Simulation summary

When ordered Hg0.5Mg0.25Zn0.25S (P3m1) (P3m1 ordering, 30% unlike pairs) is calculated with PBEsol, the ΔE relative to the P3m1 ordered structure (40% unlike pairs) is 0.320 meV/atom. We ran GFN1-xTB (tight binding) on ordered In0.5Ga0.25Al0.25N (P3m1) (P3m1 ordering, 30% unlike pairs) and found that its ΔE relative to the P3m1 ordered structure (40% unlike pairs) is 10.47 meV/atom. When ordered SnSSe0.5Te0.5 (P3m1) (P3m1 ordering, 20% unlike pairs) is calculated with PBEsol+D3 (remark: doubtful: it includes the strain energy of another functional's geometry), the ΔE relative to the P3m1 ordered structure (40% unlike pairs) is 1.335 meV/atom. When Sc2InGaN4 (P3m1) (P3m1 order with 10% unlike pairs) is calculated with PBE, the ΔE relative to the P3m1 ordered structure (40% unlike pairs) is -8.801 meV/atom.